Compound; Symmetry; Case; Functional; Remark; Result
ordered Ti2Mo0.5W0.5P2; P4/m; -; HSE06 hybrid DFT; -; B_0 199 GPa
MnPd5Bi; P4/mmm; neutral Mn-on-Bi antisite, 28-atom cell, from the pure elements; r2SCAN meta-GGA; -; defect formation enthalpy ΔH_f 0.9 eV
BeTe; P42/mnm; point defect Bi_Te, 1 in 16; r2SCAN meta-GGA; -; ΔE_sub 2.5 eV
Mg4HfAg5; P4/mmm; (101) surface, 12.5 Å film; HSE06 hybrid DFT; doubtful: it includes the strain energy of another functional's geometry; surface energy σ 1.2 J m⁻²